Computed values

Zr₂HfGeSi₂N₈ (Pm) by DFT (PBEsol) (remark: doubtful: it includes the strain energy of another functional's geometry) → energy of mixing ΔE_mix (reference states: HfGe₃Si₂N₈ and HfZr₃Si₂N₈, both in space group Pm) 10.48 meV per atom